Simulation summary

Within MS-PBEl, the (0001) surface of VAu3 (P63/mmc) (4.6 Å film) (remark: not the ground state) is found to have a density of states within about 0.2 eV of the Fermi level of 0.911 states/eV per atom, a spin polarisation near the Fermi level of 61.77 % and a largest spin moment on one atom of 2.524 μB.
MgPd4Sn2 (R-3m, #166) was studied in DFT-HSE06, where its density of states within about 0.2 eV of the Fermi level equals 0.372 states/eV per atom.
the IrPt3Ni3 (10-11) surface (R-3, #148) (11.0 Å film) was studied in DFT-PBEsol, where its density of states within about 0.2 eV of the Fermi level equals 1.706 states/eV per atom, its spin polarisation near the Fermi level equals -20.23 % and its largest spin moment on one atom equals 0.631 μB.
Within DFT-r2SCAN, the Hf4RhIn (110) surface (P4/mmm, #123) (9.1 Å film) is found to have a density of states within about 0.2 eV of the Fermi level of 0.771 states/eV per atom.
Within optB88-vdW, the CaLaYAg (110) surface (P4mm, #99) (5.1 Å film) is found to have a density of states within about 0.2 eV of the Fermi level of 1.155 states/eV per atom.
Within DFT-PBEsol, the (100) surface of La6ZnIn5 (Cmmm) (8.2 Å film) is found to have a density of states within about 0.2 eV of the Fermi level of 1.274 states/eV per atom.
the AuAl (001) surface (P4/nmm, #129) (15.8 Å film) was studied in WC, where its density of states within about 0.2 eV of the Fermi level equals 0.245 states/eV per atom.
Within DFT (LDA), TiTaNiAu (P4mm, #99) is found to have a density of states within about 0.2 eV of the Fermi level of 0.509 states/eV per atom and a mean Fermi velocity of 4.386 10⁵ m/s.
Within DFT-r2SCAN, the Ca3Mg4 (10-10) surface (P6_3/m, #176) (8.1 Å film) is found to have a density of states within about 0.2 eV of the Fermi level of 0.812 states/eV per atom.
Within DFT-HSE06, the TiPdIn (10-10) surface (P-62m, #189) (4.4 Å film) is found to have a density of states within about 0.2 eV of the Fermi level of 0.262 states/eV per atom, a spin polarisation near the Fermi level of 37.68 % and a largest spin moment on one atom of 0.828 μB.
WSnS2Se2 (Cm) was studied in DFT (LDA), where its density of states within about 0.2 eV of the Fermi level equals 0.331 states/eV per atom.
the YRh2Sn (10-10) surface (P6_3/mmc, #194) (11.5 Å film) was studied in DFT-r2SCAN, where its density of states within about 0.2 eV of the Fermi level equals 0.644 states/eV per atom.
Within r²SCAN+SOC, the Hf5Ru4Zn (110) surface (P4/mmm, #123) (9.1 Å film) is found to have a density of states within about 0.2 eV of the Fermi level of 0.679 states/eV per atom.
Within DFT-r2SCAN, the (100) surface of La2NiAl4Ge2 (I4/mmm) (8.5 Å film) is found to have a density of states within about 0.2 eV of the Fermi level of 0.457 states/eV per atom.
the La4YGa5 (101) surface (P4/mmm, #123) (14.4 Å film) was studied in HSE12s, where its density of states within about 0.2 eV of the Fermi level equals 0.565 states/eV per atom.
the TiTaWAl (110) surface (P4mm, #99) (9.2 Å film) was studied in optB88-vdW, where its density of states within about 0.2 eV of the Fermi level equals 0.805 states/eV per atom.
the Sc2N (11-20) surface (R-3m, #166) (9.6 Å film) was studied in DFT-HSE06, where its density of states within about 0.2 eV of the Fermi level equals 0.657 states/eV per atom.
Within BEEF-vdW, the (11-20) surface of VCo2NiSi5 (P3m1) (5.6 Å film) (remark: doubtful: the cells may differ in a second way, such as a distortion that only some of them made, so their differences needn't come from the stated change) is found to have a density of states within about 0.2 eV of the Fermi level of 0.663 states/eV per atom.
The (100) surface of V7Mo2 (C2/m) (9.0 Å film) was studied in DFT (LDA), where its density of states within about 0.2 eV of the Fermi level equals 1.233 states/eV per atom.
The (10-10) surface of Mg4Au3In (R-3m) (6.8 Å film) was studied in vdW-DF-C09 (remark: doubtful: the cells may differ in a second way, such as a distortion that only some of them made, so their differences needn't come from the stated change), where its density of states within about 0.2 eV of the Fermi level equals 0.355 states/eV per atom.
A (110)-oriented film of CaP3 (about 11 Å thick, with As for the outermost P) was studied in DFT-PBEsol, where its density of states within about 0.2 eV of the Fermi level equals 0.425 states/eV per atom.
Within mBEEF, the (100) surface of Pd8InAl2 (C2/m) (19.3 Å film) is found to have a density of states within about 0.2 eV of the Fermi level of 0.412 states/eV per atom.
Y3ZnGa3Ge2 (P-62m, #189) was studied in r²SCAN+SOC, where its density of states within about 0.2 eV of the Fermi level equals 0.299 states/eV per atom.
CaRuCuSi2 (I-4m2, #119) was studied in DFT-PBEsol, where its density of states within about 0.2 eV of the Fermi level equals 0.549 states/eV per atom, its shear modulus (Hill average) equals 61.65 GPa, its Young's modulus (Hill average) equals 157.7 GPa, its elastic constant C11 equals 182.8 GPa, its elastic constant C12 equals 74.71 GPa and its elastic constant C13 equals 91.59 GPa.